According to PET-MAD-S 1.6 (machine-learned potential), AlVGe2 (R3m, No. 160) has a shear modulus (VRH average) of 10.54 GPa, a VRH-averaged elastic modulus E of 30.00 GPa, a c11 of 101.9 GPa, a c12 of 82.51 GPa, a c13 of 29.42 GPa and a c33 of 109.0 GPa.
According to SevenNet-l3i5 (machine-learned potential), paraelectric lithium tantalate has a shear modulus (VRH average) of 89.51 GPa, a VRH-averaged elastic modulus E of 224.5 GPa, a c11 of 274.7 GPa, a c12 of 77.14 GPa, a c13 of 104.4 GPa and a c33 of 247.8 GPa. In the lab, LiTaO3 (R3c) shows a Young's modulus of 200 GPa (approximate value). In the lab, LiTaO3 (trigonal, R3c) shows a shear modulus of 92.02 GPa (298 K, Hill average of measured adiabatic single-crystal elastic constants).